DFT results

Crystal & System & Method & Remark & Energy of reaction with all species adsorbed separately [eV] \\
\hline
the reaction CH2CO* → CH2C* + O* on Ru(0001) & - & r2SCAN+rVV10//rev-vdW-DF2 & not checked against measurements & -1.22 \\
reaction Al(CH3CH(CH2)CH3)2(Me-amd)* → Al(CH3CH(CH2)CH3)2* + Me-amd* on Al-terminated RuAl(100) & Me-amd: N,N'-dimethylacetamidinate & rev-vdW-DF2 & this method puts whole depositions too far uphill & -0.11 \\
Ta(CH$_3$O)* dissociation to Ta* + CH$_3$O* over Si-terminated TaSi$_2$(10$\bar{1}$2) & - & optB88-vdW//rev-vdW-DF2 & this method puts whole depositions too far uphill & 1.04 \\
H atom transfer from adsorbed SiHF$_2$ to the Si-terminated Mo$_3$Si(110) surface, leaving SiF$_2$* & - & RPBE//rev-vdW-DF2 & not checked against measurements & 0.39 \\